Calculated properties

S on O's site in HfZrO4 (space group Pc) (on the O site with 2 Hf + 1 Zr neighbours at a mean 2.11 Å, net spin 1 μB at charge +1 and 0 μB at charge 0) was studied in DD-r2SCAN (remark: one charge is never the lowest (negative U); the host also self-traps holes; such values missed their lab check), where its vertical emission energy if radiative (hole capture at charge 0) equals 0.94 eV and its vertical photoionization energy (hole release from charge +1) equals 2.90 eV.